DFT results

- SrInO6I (P312): HSE06 theoretical minimum direct band gap 4.301 eV
- CuNiBi2In8 (I4/mmm): HSE06 theoretical energy gap 0.00 eV
- Fr3CsPt2H4 (Amm2), -1.5% (100) biaxial strain: r²SCAN frequency of the lowest Γ-point optical mode (negative values denote imaginary frequencies) 19.43 cm⁻¹
- SnGeSi (Imm2): r²SCAN a-axis length 3.272 Å, unit cell dimension b 3.487 Å, lattice constant c 11.24 Å, crystal density 5.681 g/cm³, mean nearest-neighbour distance 2.747 Å
- BaHfBi2 (R-3m): rev-vdW-DF2 volume per atom 35.0 Å³/atom
- Cd3S2Te (Imm2): r²SCAN volume per atom 28.3 Å³/atom
- ordered Cd0.2Zn0.8Se (R3m), -2.25% (0001) biaxial strain, out-of-plane dimension fixed: PBEsol strain-induced change in total energy 11.12 meV atom⁻¹, mean in-plane stress (negative in compression) -3.546 GPa
- Heusler TiCu2Al, under uniaxial strain of -3% in the [110] direction: r²SCAN frequency of the lowest Γ-point optical mode (negative values denote imaginary frequencies) 141.0 cm⁻¹